First-principles data

Pb3CdSeTe3 in No. 47 by GFN1-xTB (tight binding) -> min. optical phonon freq. at Γ (imag. as negative) -75.29 cm^-1
ZB indium phosphide, +1.2% [110]/[001] shear strain by Vashishta (force field) -> min. optical phonon freq. at Γ (imag. as negative) 319.4 cm^-1
LuBiAl2O6 in No. 123 by LDA -> min. optical phonon freq. at Γ (imag. as negative) -145.5 cm^-1
CoNi3W8 in No. 221 by SevenNet-l3i5 (machine-learned potential) -> min. optical phonon freq. at Γ (imag. as negative) 54.45 cm^-1
ScBi2TiO6 in No. 146 by PET-OMat-S (machine-learned potential) -> min. optical phonon freq. at Γ (imag. as negative) 53.36 cm^-1
WMoS4 in No. 187, -1.2% axial strain in the [11-20] direction by PBE+D3(BJ) -> min. optical phonon freq. at Γ (imag. as negative) 33.79 cm^-1, direction-averaged optical dielectric constant 12.13, polarization-averaged long-wavelength refractive index 3.484
2H-SiC in P63mc, -1.5% uniaxial strain along [11-20] by LDA -> min. optical phonon freq. at Γ (imag. as negative) 262.9 cm^-1
In5AlSb6 in P3m1 by PET-OMAD-S (machine-learned potential) -> min. optical phonon freq. at Γ (imag. as negative) 24.04 cm^-1
Sc4AlN5 in I4/mmm by PET-OMAD-S (machine-learned potential) -> min. optical phonon freq. at Γ (imag. as negative) 82.60 cm^-1
CdZnTe2 in No. 115, [100] axis strained by -1.5%, remaining dimensions unchanged by PBEsol -> min. optical phonon freq. at Γ (imag. as negative) 39.81 cm^-1
w-boron arsenide by LAK -> min. optical phonon freq. at Γ (imag. as negative) 147.4 cm^-1
Ge3Si5 in No. 25, +4.5% (001) biaxial strain, out-of-plane dimension fixed by Tersoff (force field) -> min. optical phonon freq. at Γ (imag. as negative) 122.2 cm^-1
AlW in No. 65, using the TiW cell parameters by MACE-MPA-0 (machine-learned potential) -> min. optical phonon freq. at Γ (imag. as negative) -91.05 cm^-1
CdZn3O4 in No. 215 by PBEsol -> min. optical phonon freq. at Γ (imag. as negative) 95.43 cm^-1
LaYAl2O6 in No. 155 by SevenNet-l3i5 (machine-learned potential) -> min. optical phonon freq. at Γ (imag. as negative) -86.20 cm^-1
wurtzite aluminum arsenide by PBEsol -> min. optical phonon freq. at Γ (imag. as negative) 67.03 cm^-1, direction-averaged optical dielectric constant 9.530, polarization-averaged long-wavelength refractive index 3.087 [expt.: AlAs (F-43m): refractive index 3.18 (near the band-gap wavelength); AlAs (zinc-blende, F-43m): electronic permittivity 8.2]